Simulation summary

With RPBE ΔSCF on r²SCAN+rVV10 geometries, we obtain for a surface Ir atom (bonded to 9 Ir, and to C of the adsorbate; 0.1 Å above the adsorbate-free surface's top heavy atom) beside reacted MgCp2 (split into C5H5Mg (on Ir) and C5H5 (on Ir)) on bare Ir(111) (coverage 0.98 per nm²) (remark: its lab check passed, but had no case like this; other products may be lower) a BE(Ir 4f7/2) relative to the Fermi edge with single-line experimental calibration of 60.52 eV and an Ir 4f7/2 binding energy shift relative to the substrate peak of -0.29 eV.